Calculated properties

- CHC(C)N(ads) → CHCC(ads) + N(ads) on CoSi$_{2}$(110) with mixed Co/Si termination: RPBE//rev-vdW-DF2 (remark: not checked against measurements) ΔE$_{rxn}$ (species adsorbed separately) 0.81 eV
- aqueous-phase oxidation of SiHF-Si at its Si-Si bond (edge site, H-passivated Si10 cluster, (100) model) by H$_{2}$O$_{2}$ with HF, cluster + 3 explicit waters, 1 mol dm⁻³ etchant as a preassociated complex, competing non-lowest path, single-step oxidation: r2SCAN-D4/SMD//B3LYP-D4 (remark: this method missed its lab check) largest free energy barrier at 25 °C measured from the reactants or any preceding minimum 53.7 kJ mol⁻¹
- amorphous In-Ga-Zn oxide (In:Ga:Zn = 1:4:1), Ga atom (bonded to 4 O at 1.81 to 1.89 Å) (the 4th highest in coupling of 4 such), defect-free, quenched sample 3: LAK on r2SCAN geometries (remark: such values missed their lab check; a learned potential made the glass; the sign means little, as η is near 1) gallium-71 quadrupolar coupling C_Q -16.6 MHz
- amorphous mixed oxide of indium, gallium and zinc in the atomic proportions 2:3:1, Ga atom (neighbours O at 1.84, 1.86 and 1.93 Å; H at 1.58 Å; nearest metal In at 2.90 Å; 1.58 Å from the defect) at an O vacancy with one H 6.0 Å away (charge -1; as H on metal; the missing O was bonded to 1 In and 2 Ga; the metals nearest to the vacant site are In at 2.0 Å, Zn at 2.3 Å, Ga at 2.5 Å, Ga at 3.0 Å and In at 3.1 Å): HSE06 ΔSCF on r2SCAN geometries (remark: not checked against measurements; a learned potential made the glass; it may ionize in a larger cell; metals trap two of the electrons, and in HSE06 such forms are almost never as stable as charge +1; without the cell's charged background, about 0.2 eV higher per unit of positive charge) gallium 2p core-level binding energy minus its mean value in the film without defects 0.11 eV
- Pca21 ZrO$_{2}$ with N replacing 1.56% of the anions and Cl replacing 1.56% of the anions, no external stress, supercell composition Zr$_{32}$O$_{62}$NCl: r2SCAN+rVV10 mean net Bader charge of Zr 2.68 e, mean net Bader charge of O -1.34 e, mean net Bader charge of N -1.66 e, mean net Bader charge of Cl -0.70 e
- h-boron nitride, N-vacancy pair ($\mathrm{N_{B}}$–$\mathrm{V_{B}}$), at the measured lattice, charge +1, spin 1, about C2v symmetry, nucleus: B with 3 N at 1.47 to 1.48 Å, 2.46 Å from the atom with the most spin: DD-PBE0 on HSE06 geometries ¹¹B isotropic HFCC -0.80 MHz, ¹¹B anisotropic hyperfine constant b (A∥ = a + 2b) 1.47 MHz, nuclear quadrupole coupling constant of ¹¹B 3.24 MHz, Voronoi atomic spin population ρ 0.060 electrons
- gas-phase ion-pair formation e⁻ + YCl2(NEt2) → YCl2⁻ + NEt2⁺ (rearranged) + e⁻: B2GP-PLYP-D3(BJ)//ωB97X-D3(BJ) (remark: not checked against measurements) 0 K thermochemical threshold energy 7.39 eV
- O vacancy near the Al$_{2}$O$_{3}$/As-terminated GaAs(001) interface, 4.7 Å inside the amorphous Al$_{2}$O$_{3}$ layer from interface 1, the top As-terminated (001) GaAs face, 2 Al neighbours bonded: HISS (remark: one site in one model; one charge is only metastable; a lower structure may be missing; the same calculation in HSE06 missed its lab check) (+2/+1) charge transition level above the VBM of GaAs -0.09 eV, (+2/0) charge transition level above the VBM of GaAs -0.44 eV